First-principles data

Al$_3$PdNi$_2$ (P4/mmm, No. 123) | r²SCAN | formation energy: -0.74 eV per atom
IrAg$_2$RbCl$_6$ (R$\bar{3}$, No. 148) | r2SCAN+rVV10 | formation energy: -1.02 eV per atom